Computed values

We ran r2SCAN+D3(BJ) on monoclinic C$_9$H$_{10}$As$_2$ (P2$_1$, no. 4) and found that its average volume per atom is 11.4 Å³/atom. We ran DFT (r2SCAN) on trigonal ZrMoN$_2$ (P3m1, no. 156) and found that its average volume per atom is 11.1 Å³/atom. We ran DFT (r2SCAN) on cubic ordered PbZr$_{0.5}$Ti$_{0.5}$O$_3$ (Fm-3m, no. 225) and found that its length of lattice vector a is 8.093 Å, its crystallographic density D$_x$ is 8.139 g/cm^3 and its mean nearest-neighbor separation is 2.154 Å. When monoclinic Zr$_2$PdSi$_2$ (C2/m, no. 12) is calculated with DFT (r2SCAN), the min. NN distance for Pd is 2.400 Å. We ran DFT (r2SCAN) on Ba3BiAs4 (Immm) (+0.75% uniaxial strain along [001]) and found that its longest center-to-vertex distance in the As coordination polyhedron is 2.447 Å and its strain averaged over the two transverse directions is -0.224 %. We ran TPSS on rhombohedral ordered ScIn$_{0.5}$Ga$_{0.5}$O$_3$ (R3, no. 146) (R3-ordered, unlike-pair fraction 67%) (remark: doubtful: it includes the strain energy of another functional's geometry) and found that its E$_{form}$ is -2.60 eV per atom. When trigonal Ga$_5$Al$_3$N$_7$As (P3m1, no. 156) is calculated with r2SCAN+rVV10, the density of states within about 0.4 eV of the Fermi energy is 0.078 states/eV per atom. When Na2ZnSnSe4 (I-42m) (at 2 GPa) is calculated with hybrid DFT (HSE06), the average volume per atom is 22.9 Å³/atom. When B8 BaO is calculated with DFT (r2SCAN) (remark: doubtful: two programs disagree under PBEsol), the extinction coefficient κ (λ = 193 nm) is 0.919. When monoclinic Hf$_2$TaTe$_6$ (C2/m, no. 12) is calculated with optB88-vdW, the average volume per atom is 30.8 Å³/atom. We ran hybrid DFT (HSE06) on InNbO4 (P2/c) and found that its theoretical E$_{gap}$ is 4.87 eV. When monoclinic C$_6$H$_2$F$_4$O$_2$ (P2$_1$/c, no. 14) (under biaxial strain of +3% in the (010) plane) is calculated with PET-MAD-S 1.6+D3(BJ) (machine-learned potential), the average volume per atom is 10.8 Å³/atom.